First-principles data

Ga_{Al} in cubic AlF3 (1 in 16) was studied in r²SCAN+rVV10, where its substitution energy equals 4.1 eV.
A neutral Li interstitial in Pb5S2Se2Te in Cm (30-atom cell) was studied in r²SCAN+rVV10, where its calculated widest gap near the Fermi level equals 0.736 eV and its calculated gap between filled and empty levels equals 0.000 eV.
A thin film exposing the (110) face of Al2PAs (about 8 Å thick, with Sb for the outermost As) was studied in HISS+SOC, where its calculated smallest direct gap equals 2.261 eV.
Within PET-OMat-S (machine-learned potential), CdIn2SnP4 in I-42m is found to have a shear modulus (Hill average) of 31.19 GPa, a Young's modulus (Hill average) of 79.19 GPa, an elastic constant C11 of 84.58 GPa, an elastic constant C12 of 43.04 GPa, an elastic constant C13 of 44.09 GPa and an elastic constant C33 of 83.53 GPa.
the Rh (001) surface (5.7 Å film) was studied in PBEsol, where its work function equals 5.0 eV. In experiments on Rh (Fm-3m), the work function is 4.65 eV (mean of literature values, surface cleanliness less certain).
the Ti2FePtSb2 (110) surface in I-42d (4.3 Å film) was studied in r2SCAN, where its surface energy equals 1.6 J/m².
Hg substituting for Zn (site 2 of 2) in Ba2Zn2PAsO in Cm (1 in 8) was studied in r2SCAN, where its lattice constant a equals 12.28 Å, its lattice constant b equals 4.094 Å, its lattice constant c equals 7.453 Å, its mean distance from the doped site to its nearest neighbour equals 2.546 Å and its change in volume per atom equals 1.950 %.
the GaAl2B2As5 (11-20) surface in R3m (7.5 Å film) was studied in HSE06, where its calculated band gap equals 1.5 eV.
Within WC, the (010) surface of NiSbAs in Pmn21 (9.8 Å film) (remark: doubtful: it includes the strain energy of another functional's geometry) is found to have a surface energy of 1.2 J/m².
Within rVV10, MnS2O6F2 in P-3 is found to have a volume of 14 Å³ per atom.
the Pt2NiGe4 (11-20) surface in R-3m (3.9 Å film) was studied in HSE06 (remark: doubtful: the cells may differ in a second way, such as a distortion that only some of them made, so their differences needn't come from the stated change), where its work function equals 4.6 eV.
Zr2Al3 in Fdd2 was studied in r2SCAN, where its density of states within about 0.2 eV of the Fermi level equals 0.519 states/eV per atom.